First-principles data

crystal & system & method & remark & initial-state Ga 1s binding-energy shift (relative to its element's mean in the defect-free film) [eV] & initial-state Ga 1s binding-energy shift (relative to the same atom without the defect) [eV] \\
\hline
a-InGaZnO (In:Ga:Zn = 1:2:1) & Ga atom (bonded to 3 O; to 4 O without the defect; 2.86 Å from the defect) at interstitial H (charge -1; as a hydroxyl; nearest metals Zn at 2.5 Å, Zn at 2.5 Å, Ga at 2.6 Å, Ga at 2.6 Å and Ga at 2.9 Å) & DFT (r2SCAN) & not checked against measurements; a learned potential made the glass; metals trap two of the electrons, and in HSE06 such forms are almost never as stable as charge +1; includes a lasting rearrangement of the glass; without the cell's charged background, about 0.2 eV higher per unit of positive charge; with the core hole its sign may differ & 0.14 & 0.30 \\
amorphous In-Ga-O with In:Ga = 1:1 & Ga atom (bonded to 5 O; 2.42 Å from the defect) at interstitial H (charge -1; as a hydroxyl; nearest metals In at 2.4 Å, Ga at 2.4 Å, Ga at 2.5 Å, Ga at 2.8 Å and Ga at 3.1 Å) & DFT (r2SCAN) & not checked against measurements; a learned potential made the glass; it may ionize in a larger cell; metals trap two of the electrons, and in HSE06 such forms are almost never as stable as charge +1; without the cell's charged background, about 0.2 eV higher per unit of positive charge; with the core hole its sign may differ & 0.01 & 0.23 \\
a-InGaZnO (In:Ga:Zn = 1:4:1) & Ga atom (bonded to 5 O; 3.64 Å from the defect) (the higher in shift of 2 such) at interstitial H (charge +1; as a hydroxyl; nearest metals Ga at 2.4 Å, Ga at 2.4 Å, Ga at 2.8 Å, Zn at 2.9 Å and Ga at 3.0 Å) & DFT (r2SCAN) & not checked against measurements; a learned potential made the glass; without the cell's charged background, about 0.2 eV higher per unit of positive charge; with the core hole its sign may differ & -0.17 & -0.03 \\
amorphous In-Ga-O with In:Ga = 2:1 & Ga atom (bonded to 5 O; 2.47 Å from the defect) at interstitial H (charge +1; as a hydroxyl; nearest metals Ga at 2.2 Å, Ga at 2.5 Å, In at 2.7 Å, In at 2.8 Å and Ga at 2.8 Å) & DFT (r2SCAN) & not checked against measurements; a learned potential made the glass; without the cell's charged background, about 0.2 eV higher per unit of positive charge; with the core hole its sign may differ & -0.04 & 0.33 \\
Ga2O3 in the amorphous phase & Ga atom (bonded to 4 O; 2.88 Å from the defect) at interstitial H (charge +1; as a hydroxyl; nearest metals Ga at 2.3 Å, Ga at 2.4 Å, Ga at 2.4 Å, Ga at 2.5 Å and Ga at 2.9 Å) & DFT (r2SCAN) & not checked against measurements; a learned potential made the glass; without the cell's charged background, about 0.2 eV higher per unit of positive charge; with the core hole its sign may differ & 0.51 & 0.20 \\
amorphous Ga-Zn oxide (Ga:Zn = 5:1) & Ga atom (bonded to 4 O; 3.26 Å from the defect) at interstitial H (charge -1; as a hydroxyl; nearest metals Ga at 2.3 Å, Ga at 2.4 Å, Ga at 2.6 Å, Zn at 2.7 Å and Ga at 3.1 Å) & DFT (r2SCAN) & not checked against measurements; a learned potential made the glass; metals trap two of the electrons; without the cell's charged background, about 0.2 eV higher per unit of positive charge; with the core hole its sign may differ & 0.06 & -0.19 \\
a-InGaZnO (In:Ga:Zn = 1:1:4) & Ga atom (with a share of the trapped electrons; neighbours O at 1.91, 1.93 and 1.95 Å; nearest metal Zn at 2.52 Å; 2.56 Å from the defect) at interstitial H (charge -1; as a hydroxyl; nearest metals Zn at 2.4 Å, Ga at 2.6 Å, Zn at 2.6 Å, Ga at 2.7 Å and Zn at 2.8 Å) & DFT (r2SCAN) & not checked against measurements; a learned potential made the glass; the structure isn't a minimum in HSE06; it may ionize in a larger cell; metals trap two of the electrons, and in HSE06 such forms are almost never as stable as charge +1; includes a lasting rearrangement of the glass; without the cell's charged background, about 0.2 eV higher per unit of positive charge; with the core hole its sign may differ & -0.14 & -0.09 \\
a-InGaZnO (In:Ga:Zn = 2:3:1) & Ga atom (neighbours O at 1.87, 1.96, 1.97, 1.98 and 2.05 Å; nearest metal In at 3.04 Å; 3.98 Å from the defect) at an O vacancy (charge +2; the missing O was bonded to 4 In; nearest metals In at 2.0 Å, In at 2.3 Å, In at 2.3 Å, In at 2.4 Å and Ga at 3.8 Å) & DFT (r2SCAN) & not checked against measurements; a learned potential made the glass; includes a lasting rearrangement of the glass; without the cell's charged background, about 0.2 eV higher per unit of positive charge; with the core hole its sign may differ & 0.43 & 0.44 \\
amorphous Ga-Zn-O with Ga:Zn = 1:5 & Ga atom (bonded to 4 O; 2.45 Å from the defect) at interstitial H (charge -1; as a hydroxyl; nearest metals Zn at 2.4 Å, Ga at 2.4 Å, Zn at 2.5 Å, Zn at 2.7 Å and Zn at 2.7 Å) & DFT (r2SCAN) & not checked against measurements; a learned potential made the glass; metals trap two of the electrons, and in HSE06 such forms are almost never as stable as charge +1; includes a lasting rearrangement of the glass; without the cell's charged background, about 0.2 eV higher per unit of positive charge; with the core hole its sign may differ & 0.29 & 0.14 \\
amorphous Ga-Zn-O with Ga:Zn = 2:1 & Ga atom (neighbours O at 1.84, 1.88 and 1.94 Å; H at 1.60 Å; nearest metal Ga at 2.86 Å; 1.6 Å from the defect) at an O vacancy holding two H (charge 0; as two H on metals; the missing O was bonded to 2 Ga and 1 Zn; nearest metals Ga at 2.0 Å, Zn at 2.0 Å, Ga at 2.3 Å, Ga at 3.2 Å and Ga at 3.2 Å) & DFT (r2SCAN) & not checked against measurements; a learned potential made the glass; with the core hole its sign may differ & 0.45 & 0.40 \\
amorphous In-Ga-Zn oxide (In:Ga:Zn = 3:2:1) & Ga atom (bonded to 4 O; 3.48 Å from the defect) at an O vacancy holding one H (charge -1; as H on metal; the missing O was bonded to 1 In, 2 Ga and 1 Zn; nearest metals Ga at 1.8 Å, In at 1.9 Å, Ga at 2.3 Å, Zn at 2.3 Å and Ga at 3.5 Å) & DFT (r2SCAN) & not checked against measurements; a learned potential made the glass; metals trap two of the electrons, and in HSE06 such forms are almost never as stable as charge +1; without the cell's charged background, about 0.2 eV higher per unit of positive charge; with the core hole its sign may differ & -0.02 & 0.00 \\
a-InGaZnO (In:Ga:Zn = 3:1:1) & Ga atom (bonded to 4 O; 3.63 Å from the defect) at an O vacancy (charge +2; the missing O was bonded to 1 In, 1 Ga and 1 Zn; nearest metals In at 2.1 Å, Ga at 2.1 Å, Zn at 2.4 Å, In at 3.2 Å and Ga at 3.3 Å) & DFT (r2SCAN) & not checked against measurements; a learned potential made the glass; without the cell's charged background, about 0.2 eV higher per unit of positive charge; with the core hole its sign may differ & 0.15 & -0.10 \\
amorphous In-Ga-O with In:Ga = 1:5 & Ga atom (bonded to 5 O; 2.50 Å from the defect) at interstitial H (charge +1; as a hydroxyl; nearest metals Ga at 2.5 Å, Ga at 2.6 Å, In at 2.7 Å, Ga at 3.2 Å and Ga at 3.4 Å) & DFT (r2SCAN) & not checked against measurements; a learned potential made the glass; includes a lasting rearrangement of the glass; without the cell's charged background, about 0.2 eV higher per unit of positive charge; with the core hole its sign may differ & -0.27 & -0.21 \\
amorphous In-Ga-O with In:Ga = 1:2 & Ga atom (bonded to 4 O; to 5 O without the defect; 2.44 Å from the defect) at an O vacancy holding one H (charge -1; as H on metal; the missing O was bonded to 1 In and 2 Ga; nearest metals Ga at 1.8 Å, In at 2.1 Å, Ga at 2.4 Å, In at 3.0 Å and Ga at 3.6 Å) & DFT (r2SCAN) & not checked against measurements; a learned potential made the glass; it may ionize in a larger cell; metals trap two of the electrons, and in HSE06 such forms are almost never as stable as charge +1; without the cell's charged background, about 0.2 eV higher per unit of positive charge; with the core hole its sign may differ & -0.03 & 0.03 \\
a-InGaZnO (In:Ga:Zn = 1:3:6) & Ga atom (bonded to 4 O; 3.92 Å from the defect) at an O vacancy (charge 0; the missing O was bonded to 4 Zn; nearest metals Zn at 1.6 Å, Zn at 1.8 Å, Zn at 1.8 Å, Zn at 2.9 Å and Zn at 3.1 Å) & DFT (r2SCAN) & not checked against measurements; a learned potential made the glass; with the core hole its sign may differ & -0.26 & 0.01 \\
amorphous Ga-Zn-O with Ga:Zn = 1:1 & Ga atom (bonded to 5 O; 3.02 Å from the defect) at interstitial H (charge +1; as a hydroxyl; nearest metals Zn at 2.4 Å, Zn at 2.5 Å, Zn at 2.5 Å, Ga at 3.0 Å and Zn at 3.0 Å) & DFT (r2SCAN) & not checked against measurements; a learned potential made the glass; without the cell's charged background, about 0.2 eV higher per unit of positive charge; with the core hole its sign may differ & 0.06 & 0.16 \\